Crystal; Space group; System; Theory; Remark; Result
Ho2Mn2O7; Fd-3m; -; PBEsol+DMFT at 600 K with no U on the anions; 4f levels left out; "photon energy at which an insulator's absorption reaches 5 per μm by DMFT 2.1 eV; absorption coefficient at 633 nm by DMFT 3.1 per μm; reflectance at 633 nm by DMFT 26 %; gap of the paramagnet in DMFT's optics 1.6 eV; solar absorptance of an insulator's 200 nm film by DMFT 38 %"
ordered AgIn0.5Al0.5O2; P-3m1; -; DFT (r2SCAN); -; "lattice thermal conductivity in its best direction at 300 K by the Boltzmann equation in r2SCAN 18.05 W/(m K); rise in the lattice thermal conductivity in r2SCAN at 300 K with one isotope of each element 0.81 %"
Ag3SbSe4; Pmn21; -; G₀W₀@r2SCAN; -; "complexity factor of the electrons by G0W0 0.9; electron mass by G0W0, in the lightest direction 0.16 mₑ; electron mass by G0W0, in the heaviest direction 0.17 mₑ; assured complexity factor of the electrons by G0W0 0.9; assured density-of-states mass of the electrons by G0W0 0.15 mₑ"
MgZr4N5; I4/m; -; r2SCAN with the coupling to phonons; -; Sommerfeld coefficient γ in r2SCAN, with any correction for spin-orbit coupling 6.92 mJ/(mol K²)
Nb3Rh7; Cmmm; (111) surface plane; DFT (r2SCAN); -; surface energy 2.64 J/m²
Sc3NbP2; Pmc21; (001) surface plane; DFT (r2SCAN); -; surface energy 1.48 J/m²
A15 Nb3Os; Pm-3n; -; DFT (r2SCAN); -; bulk modulus 237 GPa
ordered Mg0.5Hg0.5Se; Pmn21; -; HSE06, on the structure from r2SCANh, of the electrons alone, at long wavelengths; -; "refractive index in HSE06 2.502; birefringence in HSE06 0.087"
Sr2Si5N8; Cc; -; r2SCAN+rVV10; -; bulk modulus 176 GPa
HgZn2Se3; Cc; -; r2SCANh, of the electrons alone, at long wavelengths; -; "birefringence 0.031; refractive index 2.684"
Lu2TeO6; P42/mnm; -; DD-r2SCANH with spin-orbit coupling; -; excess of the least direct gap over the band gap by DD-r2SCANH 0.00 eV
Mg2ZnO3; Immm; -; r2SCAN+rVV10; -; net moment 0.00 μB per atom
ordered Cd0.5Zn0.5Te0.25Se0.75; C2; -; hybrid DFT (HSE06); -; computed least direct gap 1.73 eV
Na4Tl; I4/m; -; DFT (r2SCAN); -; energy of formation -0.08 eV per atom
LuGaBr; P-3m1; -; DFT (r2SCAN); -; net moment 0.00 μB per atom
KAg3TeSe; P-1; wavelength: 780, thickness: 2000, diameter: 20, bias: 3, gap: HSE06, bands: semilocal; a photodiode's simulation (drift-diffusion, with HSE06's gap and AMSET on r2SCAN's bands); -; "photodiode bandwidth 3.92 GHz; quantum efficiency at 780 nm 100 %; bandwidth-efficiency product 3.92 GHz; saturation current density 310.8 A/cm²"
Na2TlCl3; P-3m1; -; optB86b-vdW; -; "density 3.91 g/cm³; energy above competing phases 18 meV/atom"
Pr3HfSb5; P63/mcm; -; DFT (r2SCAN); -; "ratio of the second-greatest to the greatest of the three principal plasma energies 0.39; share of sunlight that a flat surface absorbs 49 %; transmittance of daylight through a film 200 nm thick 0.00 %; plasmonic quality −ε1/ε2 at 555 nm 0.00; reflectance at 555 nm 52 %; contrast of the reflectance between polarisations at 555 nm 4 points"
Sm6RuO12; R-3; -; r2SCAN with the gap of HSE06, with independent particles; -; "film's extinction coefficient k at 193 nm 0.57; film's refractive index n at 193 nm 2.35"
Li7W5O16; P1; -; r2SCAN+U; -; "density 6.94 g/cm³; energy above competing phases 57 meV/atom"
CeTh3O8; R-3m; temperature: 300; hybrid DFT (HSE06); -; lattice thermal conductivity along c at 300 K by the Boltzmann equation in HSE06 8.93 W/(m K)
Y4Ga2O; Cmce; (110) surface; DFT (r2SCAN); -; surface energy 1.10 J/m²
Hf2S; P63/mmc; -; optB86b-vdW; -; volume 19.2 Å³ per atom
LaFe4Al8; I4/mmm; -; DFT (r2SCAN); -; bulk modulus 107 GPa
HfIrZn; Cmcm; -; DFT (r2SCAN); -; "density 14.43 g/cm³; energy above competing phases -95 meV/atom; cohesive energy 5.81 eV/atom; states at Fermi level 0.34 per eV per atom"
CuTh4Se3; I4/mmm; -; r2SCAN+rVV10; -; "shear modulus 42 GPa; Young's modulus 111 GPa"
CaCu4P3; P4/mmm; (113) surface plane; DFT (r2SCAN); -; work function 4.09 eV
BaY2Se4; Pnma; -; r2SCAN+rVV10; -; "shear modulus 30 GPa; Young's modulus 77 GPa"
GeSiTe3; P21/c; -; r2SCAN+D4; -; "density 4.80 g/cm³; energy above competing phases 53 meV/atom"
La4Zn2O; I4/mmm; -; anisotropic Eliashberg theory in r2SCAN; -; superconducting temperature by anisotropic Eliashberg theory in r2SCAN, with any correction for spin-orbit coupling 0.0 K
Mg6RhAg5; Immm; -; DFT (r2SCAN); -; "density 6.26 g/cm³; energy above competing phases 10 meV/atom; cohesive energy 2.76 eV/atom; states at Fermi level 0.31 per eV per atom"
Cu2MgSiSe4; Pmn21; -; an optimally tuned hybrid (PBE-based); -; "tuned share of exact exchange at short range 26.8 %; spread of the Wannier function that it's tuned on 3.78 Å²"